Computed values

crystal  space group  system  functional  remark  result
tetragonal Ba2MgAg7  P-4m2, no. 115  Mg_Ba^{0}, calculated in a cell of 30 atoms  r2SCAN+SOC  -  N(E) within ~0.4 eV of E_F 0.376 states/eV per atom
monoclinic WO3  P21/c  Ir substituting for W (site 2 of 2), 1 in 8  GGA-PBEsol  doubtful: the moment doesn't fit the electron count, so bands are partly filled on this k-mesh  total spin magnetic moment of the cell 2.333 Bohr magnetons; largest local magnetic moment (spin contribution) 0.764 Bohr magnetons